{"formula": "CdNiSe2 (cadmium nickel selenide)", "sg": "#160", "case": "-0.8% equibiaxial strain in (0001)", "xc": "DFT-PBE", "lattice strain Δd/d0 of the (0001) planes [%]": 0.759}
{"formula": "TaWMoS6 (tantalum tungsten molybdenum sulfide)", "sg": "#156", "case": "-1.5% equibiaxial strain in (0001)", "xc": "vdW-DF-cx", "electronic density of states near the Fermi level (within about 0.2 eV) [states/eV per atom]": 0.261}
{"formula": "Cu2NiSe3", "sg": "P-6m2", "xc": "AM05", "net magnetization [μB/atom]": 0.00}
{"formula": "Li5Cl4Br", "sg": "I4/mmm", "case": "at 12 GPa", "xc": "r²SCAN+rVV10", "conduction-band effective mass [m_0]": 0.41}
{"formula": "Sr2SbNbO6", "sg": "#123", "xc": "DFT (r2SCAN)", "remark": "doubtful", "electronic density of states near the Fermi level (within about 0.2 eV) [states/eV per atom]": 0.288}
{"formula": "Au2CuSn3", "sg": "C2/m", "case": "+0.5% biaxial strain in the (001) plane", "xc": "DFT (LDA)", "electronic density of states near the Fermi level (within about 0.4 eV) [states/eV per atom]": 0.388}
{"formula": "HfTiNb2N4 (hafnium titanium niobium nitride)", "sg": "#10", "case": "+1% strain applied along the [010] axis", "xc": "DFT-PBEsol", "longest Nb–neighbour distance in the first coordination sphere [angstrom]": 2.234, "average lateral strain [%]": -0.286}
{"formula": "beta-LiAlO2", "xc": "DFT-PBEsol", "total (electronic + ionic) dielectric constant": 6.1}
{"formula": "In2GaAlO6", "sg": "R3", "case": "+3% uniaxial strain along [11-20], other dimensions held", "xc": "DFT-PBEsol", "computed minimum direct energy gap [eV]": 1.904}
{"formula": "K2PbSnCl6", "sg": "P4/mmm", "xc": "HSE06@PBE", "computed energy band gap [eV]": 1.92}
{"formula": "PbSi2C3", "sg": "#156", "xc": "hybrid DFT (HSE06)", "computed minimum direct energy gap [eV]": 1.674}
{"formula": "SrYNiO4 (strontium yttrium nickel oxide)", "sg": "#62", "xc": "PBE+U", "net magnetization [μB/atom]": 0.14}
{"formula": "SrCaZrTiO6", "sg": "#82", "case": "+1% strain applied along the [100] axis", "xc": "DFT (LDA)", "elastic strain energy [meV atom⁻¹]": 0.826, "σ_uniaxial (tensile > 0) [GPa]": 2.177}
{"formula": "Zn2SeTe", "sg": "P3m1", "case": "+2% biaxial strain in the (0001) plane", "xc": "DFT-PBEsol", "remark": "without LO-TO splitting", "ω_max(Γ) [cm^-1]": 210}
{"formula": "ScInO3 (scandium indium oxide)", "sg": "#221", "xc": "MACE-MPA-0 (machine-learned potential)", "softest optical mode frequency at q = 0 (negative if unstable) [cm^-1]": -228.3}
{"formula": "Pb8S3Se5", "sg": "Pm", "case": "+0.8% biaxial strain in the (001) plane", "xc": "mBJ", "computed minimum direct energy gap [eV]": 1.025}
{"formula": "WMo6C7 (tungsten molybdenum carbide)", "sg": "#8", "xc": "DFT-PBE", "E_form [eV per atom]": -0.19}
{"formula": "CdZn2O3 (cadmium zinc oxide)", "sg": "#5", "xc": "DFT-PBEsol", "remark": "doubtful: the gap is so narrow that the bands may be crossed or inverted", "computed minimum direct energy gap [eV]": 0.087}
{"formula": "NaGeNO", "sg": "#29", "xc": "HSEsol", "computed minimum direct energy gap [eV]": 4.413}
{"formula": "ScBiFe2O6 (scandium bismuth iron oxide)", "sg": "#146", "case": "nonmagnetic calculation", "xc": "DFT (LDA)", "remark": "doubtful", "electronic density of states near the Fermi level (within about 0.2 eV) [states/eV per atom]": 0.879, "relative energy vs. the run started from ferromagnetic order [meV per Fe atom]": 38.42}
{"formula": "cubic BaSnO3", "sg": "#221", "xc": "DFT-PBEsol", "bulk modulus K [GPa]": 142, "expt.": "bulk modulus 145.87 GPa (cubic, ceramic, 298 K, about 95% dense, derived from measured E and G)"}
{"formula": "Cs2NaBiI6", "sg": "Fm-3m", "case": "+0.75% biaxial strain in the (111) plane", "xc": "DFT-PBE", "remark": "doubtful", "mh* (harmonic average over directions) [m_0]": 1.074}
{"formula": "Cs2HgCl4 (cesium mercury chloride)", "sg": "#4", "xc": "DFT-PBEsol", "E_form [eV per atom]": -1.47}
{"formula": "HfNbO4", "sg": "P-4m2", "xc": "MACE-MPA-0 (machine-learned potential)", "remark": "without LO-TO splitting", "ω_max(Γ) [cm^-1]": 603}